[ωB97X-D3(BJ) (ωB97X-V for some structures)] gas-phase reaction Ru(C6H6) + Si(OH)(NH2)3 → RuH(OSi(NH2)3)(C6H6), second reactant: a molecular model of a silanol on nitride; surface modeled: silicon nitride (remark: another of the model's groups binds in the highest saddle, which may lie too low): entropy of activation along the spin-triplet route from free reactants at 298 K (1 bar standard state) = -173.3 J/(mol K), ZPE term in the triplet-channel enthalpy barrier referenced to infinitely separated reactants = -5.9 kJ mol⁻¹
[GGA-PBEsol] (001) face of silicon (2×1 structure, rest of the surface covered with H), band of the Ge-Cl stretch of Cl bonded to Ge (one mode per cell) at the reacting site after the step SiH3Cl(g) → SiH3* + Cl* (at the two atoms of one dimer (bare Ge and bare Ge)), slab model with a cell area of 2.4 nm² (remark: the product may have lower forms): average length of the bonds undergoing the stretching vibration = 2.196 Å
[RPBE//rev-vdW-DF2] adlayer of Cp on Ni-terminated δ-Ni2Si(100) (axes b < a < c), periodic surface cell of 1.57 square nanometres (remark: not checked against measurements): integral formation energy per adsorbate at 4.5 nm⁻², CH4(g)/H2(g) references = 7.29 eV
[rev-vdW-DF2] atomic Si adsorbed on Si-terminated C54-TiSi2(111) (remark: this method missed its lab check; the surface itself rearranges): formation energy with SiH4(g) and H2(g) as reference states = 0.04 eV
[r²SCAN] interstitial H in amorphous Ga-Zn oxide (Ga:Zn = 1:2), charge -1, with H bonded to Zn at 1.67 Å, Zn at 1.76 Å, and 2.72 Å from the nearest O (remark: a learned potential made the glass; this method's wavenumbers just missed their lab check): highest harmonic wavenumber of H = 1539 cm^-1, Bader atomic charge of H = -0.45 e
[rev-vdW-DF2//r²SCAN+rVV10] AlN(10-10) with NH2 on every surface Al and H on every surface N, one per atom, reaction N-H* + ZrCp(NMe2)3 → N-Zr(C5H5)(NMe2)2* + HNMe2 (first ligand exchange), 0.93 nm² simulation cell (remark: not checked against measurements; includes a rearrangement after desorption): product desorption energy = -0.34 eV
[r²SCAN+rVV10] amorphous InGaZnO4 with 6.9 OH per nm², band of the bend of OH bonded to Ga and In (the 2nd highest in wavenumber of 3 such; one mode per cell), 1.2 nm² cell (remark: such values missed their lab check in r2SCAN+rVV10; one small patch, and a learned potential made the glass): harmonic vibrational frequency = 948 cm^-1, harmonic frequency ω of the deuterated analog (D for H) = 714 cm^-1
[PBEsol ΔSCF on r²SCAN+rVV10 geometries] bare (-111) surface of monoclinic ZrO2, surface Zr atom (bonded to 6 O, and to Cl of the adsorbate; 1.3 Å below the adsorbate-free surface's top heavy atom; one of 4 alike) beside reacted SiHCl3 (split into Cl2HSi (on O and Zr) and Cl (on Zr)), at a coverage of 0.75/nm² (remark: its lab check passed, but had no case like this; its calibration, in a metal, may not carry over; other products may be lower; less sure for a transition metal in a compound): Zr 3d5/2 XPS binding energy referred to the vacuum level of the surface before adsorption and calibrated to a single measured peak = 186.50 eV
[optB88-vdW//r²SCAN+rVV10] amorphous Al2O3 with 7.2 OH/nm², reaction [C5H7O2]* + Ru(tmm)(CO)3 → [C5H7O2]Ru(tmm)(CO)2* + CO (Ru(tmm)(CO)3 = tricarbonyl(trimethylenemethane)ruthenium) at a full inhibitor layer of acetylacetone (enol) (bound by Hacac + OH* → C5H7O2* + H2O; 3.6 per nm²), 1.11 nm² periodic slab model (remark: not checked against measurements; one patch of a glass that a learned potential made; the slab has a lower form): ΔEr for forming the adsorbed products from the non-interacting reactants = 0.79 eV, ΔE_rxn (separated reactants → separated products) = 0.83 eV
[r²SCAN + Boltzmann transport with a constant mean free path] Pb2Rh3S2 (R-3m), DFT-r2SCAN optimised crystal structure (remark: not checked against measurements): transverse orbital magnetoresistance ratio averaged over three axes for field times mean free path of 100 T nm = 1.6 %, transverse orbital magnetoresistance ratio averaged over three axes for field times mean free path of 1000 T nm = 44 %, three-axis-averaged longitudinal orbital magnetoresistance at Bλ = 100 T·nm = 1.1 %, three-axis-averaged longitudinal orbital magnetoresistance at Bλ = 1000 T·nm = 28 %
[RPBE] C_i at an asymmetric Σ27 GB in bcc W ((1 -4 1)/(-11 -4 5), 35.4°), position 3 in the MLIP stability order of 77 sites (most stable = 1), coverage of 0.78 solute atoms per nm² (remark: not checked against measurements; the solute changed the boundary's structure): binding energy relative to the solute's most stable bulk W site, negative when bound = -2.46 eV
[LDA on r²SCAN+rVV10 geometries] w-Al0.86Sc0.14N(0001) capacitor (Cu(111) electrodes, shorted, V = 0), 8 cation layers thick, ordered alloy with minority cations in zigzag chains, fcc Cu strained to match the film, abrupt interfaces, single domain (remark: the same calculation in HSE06 missed its lab check): n-type SBH (polarization away from the interface) = 1.71 eV, Schottky barrier for electrons ΦBn (P toward the contact) = 1.57 eV, hole SBH at the interface on the tail side of the polarization vector = 1.58 eV, φBp at the interface where P points from the film into the electrode = 1.72 eV
[LAK + Boltzmann transport with a constant mean free path] Ag2BaAs2 (I4/mmm), DFT-r2SCAN optimised crystal structure (remark: not checked against measurements): transverse orbital magnetoresistance ratio averaged over three axes for field times mean free path of 100 T nm = 2.1 %, transverse orbital magnetoresistance ratio averaged over three axes for field times mean free path of 1000 T nm = 80 %, three-axis-averaged longitudinal orbital magnetoresistance at Bλ = 100 T·nm = 0.42 %, three-axis-averaged longitudinal orbital magnetoresistance at Bλ = 1000 T·nm = 7.3 %
[ωB97M-V//ωB97X-D3(BJ)] gas-phase dissociative ionization e⁻ + GaCl2(NHtBu) → GaCl2⁺ + NHtBu + 2 e⁻ (remark: not checked against measurements): 0 K thermochemical threshold energy = 11.58 eV
[rev-vdW-DF2] Si-terminated IrSi(011) slab (axes b < a < c) carrying adsorbed SiH2CH3: q_ads (Bader) = 0.55 e, adsorption-induced work function shift Δφ for a surface area of 1.57 nm² per adsorbate = -0.27 eV, highest adsorbate normal-mode frequency (harmonic approximation) = 3014 cm^-1
[r²SCAN ΔSCF on r²SCAN+rVV10 geometries] clean Si-Co-Si trilayer-terminated CoSi2(111), Si atom (bonded to 2 N and 2 C) of intact adsorbed SiMe2(NMe2)2, at a coverage of 0.91/nm² (remark: not checked against measurements): initial-state part of the Si 2p3/2 shift (relative to Si bonded to 2 N and 2 C in gaseous SiMe2(NMe2)2, after adding the adsorbate-free surface's work function) = 3.66 eV